compound, functional, remark, result
Pb(001)–Al-terminated Ta2AlC(0001) interface, r2SCAN+rVV10, -, interface separation energy 1.56 J/m2; work of adhesion Wad (at most 2γ_metal) 0.933 J/m2; contact angle θ 0 deg; interlayer distance at the interface 2.50 Å
"Rh(100) [Fm-3m] grown on Sr3BiN(100) [Pm-3m], coincidence cell 2", r2SCAN+rVV10, this method failed a lab check: work of separation, work of separation per unit area 1.83 J/m2
"XeIF7(110) [I4/m] grown on Cu2ZnSnS4(001) [I-4], coincidence cell 2", r2SCAN+rVV10, -, work of separation per unit area 0.855 J/m2; minimum distance across the interface d_min 1.98 Å; dipole potential step across the interface 4.68 eV
"TiN(100) [Fm-3m] grown on InSe(0001) [R3m], coincidence cell 2", r2SCAN+rVV10, this method failed a lab check: work of separation, work of separation per unit area 0.514 J/m2
P6/mmm ThIr5(0001) on Fm-3m Ir(111), r2SCAN+rVV10, -, work of separation per unit area 5.52 J/m2; minimum distance across the interface d_min 2.62 Å; contact potential -0.296 eV
NaCl(100) [Fm-3m] grown on CaSnO3(010) [Pnma], r2SCAN+rVV10, -, work of separation per unit area 1.16 J/m2; minimum distance across the interface d_min 2.30 Å; dipole potential step across the interface -0.611 eV
P63/mmc Ru(10-11) on P4/ncc Sr3SiO5(110), r2SCAN+rVV10, this method failed a lab check: work of separation, work of separation per unit area 1.17 J/m2
"P63/mmc MoSe2(0001) on R-3m RbLuO2(10-14), fit 2", r2SCAN+rVV10, -, work of separation per unit area 0.361 J/m2; minimum distance across the interface d_min 3.35 Å; dipole potential step across the interface 0.712 eV
Pca21 ZrO2(100) on R-3m Bi2Se3(0001), r2SCAN+rVV10, -, work of separation per unit area 0.167 J/m2; minimum distance across the interface d_min 2.95 Å; dipole potential step across the interface 0.221 eV
Fm-3m MgO(100) on I-42d AgInTe2(001), r2SCAN+rVV10, -, work of separation per unit area 0.205 J/m2; minimum distance across the interface d_min 3.06 Å; dipole potential step across the interface -0.327 eV
"P42/mnm CoF2(100) on Pnma CaSnO3(100), fit 2", r2SCAN+rVV10, -, work of separation per unit area 1.91 J/m2; minimum distance across the interface d_min 1.87 Å; dipole potential step across the interface 0.423 eV
MgAl2C2(0001) [P-3m1] grown on CuInSe2(101) [I-42d], r2SCAN+rVV10, -, work of separation per unit area 0.853 J/m2; minimum distance across the interface d_min 2.26 Å; dipole potential step across the interface -1.71 eV